Computed values

## surface reaction SiH4* + F* ⟶ SiH3* + HF* over Si-terminated TaSi2(10-12) with 15.7 nm⁻² of preadsorbed F, 1.53 nm² cell
optB88-vdW//rev-vdW-DF2 results
remark: the same calculation in rev-vdW-DF2 missed its lab check on clean surfaces' barriers; the surface itself rearranges; the layer rearranges into a lower form than its reference; the layer has a lower arrangement that the search missed; the search may have missed a lower arrangement of the layer; may include a further rebuilding of the surface; a lower path, on which other bonds change too, may exist
reverse activation barrier from the separately adsorbed products: 1.43 eV

## reaction Si3H8* → SiH3SiH2* + SiH3* on the Ru/Si termination of CsCl-type RuSi(110) precovered by Si at 14.4 per nm², 0.97 nm² cell
rev-vdW-DF2 results
remark: this method missed its lab check on clean surfaces' barriers; the surface itself rearranges
reverse activation barrier from the separately adsorbed products: 1.63 eV

## SiH2Cl2* → SiH2Cl* + Cl* on Co/Si-terminated CoSi(100) with 3.4 preadsorbed CH2CHCH2 per nm², 1.17 nm² cell
rev-vdW-DF2 results
remark: this method missed its lab check on clean surfaces' barriers; the layer rearranges into a higher form than its reference, and a lower one may exist; the saddle has no imaginary mode on a rigid slab
reverse activation barrier from the separately adsorbed products: 0.90 eV

## elementary step SiH2I2* → SiH2I* + I* on δ-phase Ni2Si(100) in the b < a < c axis setting (Ni termination) with Cl pre-adsorbed at 5.7 per nm², 1.05 nm² cell
optB88-vdW//rev-vdW-DF2 results
remark: the same calculation in rev-vdW-DF2 missed its lab check on clean surfaces' barriers
reverse activation barrier from the separately adsorbed products: 1.59 eV
energy of the transition state relative to the gas-phase reactant: -1.06 eV
energy of the transition state less that on the clean surface, both relative to the gas: 1.20 eV

## surface reaction Mo(C6H6)2_ads → Mo(C6H6)_ads + C6H6_ads on Mo(110) with an O precoverage of 11.4 × 10¹⁴ atoms/cm², 1.75 nm² cell
RPBE//rev-vdW-DF2 results
remark: the layer rearranges into a higher form than its reference, and a lower one may exist; the layer has a lower arrangement that the search missed; the path may rise further; only an estimate, as no saddle converged; the top lies below the separated reactants or products
reverse activation barrier from the separately adsorbed products: -0.36 eV

## Ir(CH2CHCH)* → Ir* + CH2CHCH* (IrAl(110), Al/Ir-terminated, precovered with 5.9 Al(CH3) nm⁻²), 1.02 nm² cell
rev-vdW-DF2 results
remark: this method missed its lab check on clean surfaces' barriers; the saddle is mainly another motion than the bond's breaking
reverse activation barrier from the separately adsorbed products: 1.03 eV

## the reaction HCOOH* → CHOH* + O* on Ru(0001) precovered with 1.9 (MeCp) per nm², 1.59 nm² cell
optB88-vdW//rev-vdW-DF2 results
remark: the same calculation in rev-vdW-DF2 missed its lab check on clean surfaces' barriers; an adsorbed state may be short-lived
reverse activation barrier from the separately adsorbed products: 1.25 eV

## elementary step Si3H8* ⟶ SiH3SiH2* + SiH3* on CoSi2(111) (Si termination) precovered with 3.6 CO/nm², 1.12 nm² cell
optB88-vdW//rev-vdW-DF2 results
remark: the same calculation in rev-vdW-DF2 missed its lab check on clean surfaces' barriers; an adsorbed state may be short-lived
reverse activation barrier from the separately adsorbed products: 1.66 eV

## Si3H8* → SiH3SiH2SiH2* + H* on Ni/Si-terminated NiSi(111) with 8.6 preadsorbed CO per nm², 1.16 nm² cell
RPBE//rev-vdW-DF2 results
remark: the surface itself rearranges; the layer rearranges into a higher form than its reference, and a lower one may exist; the saddle is mainly another motion than the bond's breaking
reverse activation barrier from the separately adsorbed products: 1.94 eV
energy of the transition state relative to the gas-phase reactant: 1.86 eV

## reaction Cu(P(CH3)3)(acac)* → Cu(P(CH3)3)* + acac* on Al-terminated θ-CuAl2(001) precovered with 10.9 Al per nm², 1.83 nm² cell, acac: acetylacetonate
RPBE//rev-vdW-DF2 results
remark: the surface itself rearranges; the layer rearranges into a higher form than its reference, and a lower one may exist; the saddle has no imaginary mode on a rigid slab; an earlier saddle may be higher
reverse activation barrier from the separately adsorbed products: 1.43 eV

## elementary step Si3H8* ⟶ SiH3SiH2* + SiH3* on NbSi2(10-12) (Si termination) precovered with 7.8 CH3/nm², 1.53 nm² cell
optB88-vdW//rev-vdW-DF2 results
remark: the same calculation in rev-vdW-DF2 missed its lab check on clean surfaces' barriers; the surface itself rearranges; the layer rearranges into a higher form than its reference, and a lower one may exist; the saddle has no imaginary mode on a rigid slab; may include a further rebuilding of the surface; further bonds break past the saddle
reverse activation barrier from the separately adsorbed products: 1.50 eV

## reaction SiCH3* + H* → CH4* + Si* on Si-terminated tetragonal MoSi2(112) precovered with 14.5 O per nm², 1.24 nm² cell
rev-vdW-DF2 results
remark: this method missed its lab check on clean surfaces' barriers; the surface itself rearranges; the layer rearranges into a higher form than its reference, and a lower one may exist; the layer has a lower arrangement that the search missed; may include a further rebuilding of the surface
reverse activation barrier from the separately adsorbed products: 1.73 eV